First-principles data

crystal & symmetry & case & functional & remark & result \\
\hline
rhombohedral molybdenum diboride & - & Cd substituting for Mo (CdMo), 1 of 8 replaced & TM & - & mean density of states in a window of roughly ±0.4 eV centred on E$_F$ 0.255 states/eV per atom \\
Ba$_2$LaTaO$_6$ & R$\bar{3}$ & Re substituting for Ta (ReTa), 1 of 4 replaced & vdW-DF-cx & - & computed widest DOS gap near the Fermi level E$_F$ 2.082 eV; computed ε(lowest unoccupied) − ε(highest occupied) 0.000 eV \\
Sr$_4$Cu$_2$Al$_3$ & C2/m & (110) facet, t$_{film}$ = 11.7 Å & r2SCAN meta-GGA & - & mean nearest-neighbour distance 2.751 Å; z$_{max}$ − z$_{min}$ of the slab's atomic positions 10.93 Å; min. internuclear distance 2.316 Å \\
Pd5Ag2Te & I4mm & - & DFT (PBEsol) & - & mean density of states in a window of roughly ±0.4 eV centred on E$_F$ 0.482 states/eV per atom \\
Si$_6$C & R3m & Al substituting for C (AlC) (site 1 of 2), 1 of 8 replaced & AM05 & doubtful: it includes the strain energy of another functional's geometry & substitution energy E$_{sub}$ -0.8 eV \\
La$_8$AgCu$_2$ & C2/m & (110) facet, t$_{film}$ = 5.0 Å & HSE06 hybrid DFT & - & computed VBM–CBM gap 0.0 eV \\
Au3Ga2Al & - & (001) film, about 10 Å thick ({001} on the underlying tetragonal axes) & HSE12 & doubtful & mean density of states in a window of roughly ±0.2 eV centred on E$_F$ 0.193 states/eV per atom \\
CoC$_4$N$_2$H$_4$Cl$_2$ & - & Si substituting for C (SiC) in a sheet, 1 of 8 replaced & DFT (PBEsol) & doubtful: the cell isn't fully relaxed & total spin magnetic moment of the cell 2 Bohr magnetons; maximum spin magnetic moment on a single atom 0.873 Bohr magnetons \\